{"formula": "AuKS2", "sg": "P4/mbm", "xc": "r²SCAN", "electron band mass [m₀]": 0.68}
{"formula": "CuAgZnTiS4", "sg": "I-4", "xc": "HSE", "electron band mass [m₀]": 1.40}
{"formula": "Mg2GeO4", "sg": "Fddd", "xc": "MGGAC", "electron band mass [m₀]": 0.36}
{"formula": "AlGaScN3", "sg": "P-3m1", "xc": "LDA (VWN)", "electron band mass [m₀]": 0.36}
{"formula": "PbK6GeSe6", "sg": "Cm", "xc": "r²SCAN", "electron band mass [m₀]": 0.58}
{"formula": "Sr3BaCl4F4", "sg": "I4mm", "xc": "SG4", "electron band mass [m₀]": 0.49}
{"formula": "ordered ZnSe0.2Te0.8", "sg": "I-4m2", "xc": "r²SCAN", "electron band mass [m₀]": 0.12}
{"formula": "SnCaBa2Te4", "sg": "P2/m", "xc": "GGA-PBEsol", "remark": "doubtful", "electron band mass [m₀]": 0.39}
{"formula": "Zn2Cd4Se3STe2", "sg": "C2", "xc": "r²SCAN", "electron band mass [m₀]": 0.11}
{"formula": "CdSrBaSb2", "sg": "Cmc2_1", "xc": "HSE", "electron band mass [m₀]": 0.27}
{"formula": "ordered Mg0.5Zn0.5Se", "sg": "Pmn2_1", "xc": "r²SCAN", "electron band mass [m₀]": 0.18}
{"formula": "SbOCl2Br", "sg": "C2/m", "xc": "vdW-DF-C09", "electron band mass [m₀]": 0.67}
{"formula": "HfSc2MgO6", "sg": "R3", "xc": "GGA-PBEsol", "remark": "doubtful", "electron band mass [m₀]": 2.12}
{"formula": "ordered Ga0.125Al0.875Sb", "sg": "P3m1", "xc": "GGA-PBEsol", "electron band mass [m₀]": 0.09}
{"formula": "RhInF6", "sg": "R-3", "xc": "N12", "electron band mass [m₀]": 2.37}
{"formula": "Ti2HfPb3O9", "sg": "P4mm", "xc": "mBEEF", "remark": "doubtful: it relaxed to a cell whose proportions differ from the given one's by over 8%", "electron band mass [m₀]": 1.08}